Computed values

Within r2SCAN+rVV10, AuRh7 (Fm-3m) (+1.2% uniaxial strain along [110]) is found to have a density of states within about 0.2 eV of the Fermi energy of 1.580 states/eV per atom, a strain energy E_s of 2.073 meV atom⁻¹ and a stress along the uniaxial loading direction (positive for tension) of 3.896 GPa.
Within MACE-MPA-0 (machine-learned potential), tetragonal Cu3MoTi4 (P4/mmm, tetragonal) is found to have a min. optical phonon freq. at Γ (imag. as negative) of 78.36 cm⁻¹.
Within DFT (LDA), lithium niobate-type MgO3Ti (uniaxial strain ∥ [1-100]: +2.25%, transverse dimensions constant) is found to have a harmonic mean of the directional hole effective masses of 1.928 m0.
tetragonal Al6HfIn4Ti (I-42m, tetragonal) was studied in DFT (r2SCAN), where its density equals 5.938 g cm⁻³, its mean nearest-neighbour distance equals 2.798 angstrom, its cell length a equals 5.821 angstrom, its cell length c equals 13.99 angstrom and its avg. NN distance at the In site (9 neighbors) equals 2.971 angstrom.
tetragonal Cu4Ga2NbSc (P4/mmm, tetragonal) was studied in MACE-MPA-0 (machine-learned potential), where its B_0 equals 102 GPa.
V2TaIr9 (P4/mmm) was studied in DFT (LDA), where its density of states within about 0.4 eV of the Fermi energy equals 0.586 states/eV per atom.
Within MACE-MPA-0 (machine-learned potential), Rh3Ni7 (C2/m) (-1% biaxial strain in the (100) plane) is found to have a cell volume per atom of 11.9 Å3/atom.
tetragonal Mn2Pd9Zr (P4/mmm, tetragonal) ([100] axis strained uniaxially by -1.2%) was studied in DFT-PBEsol, where its magnetization M equals 0.71 μ_B/atom.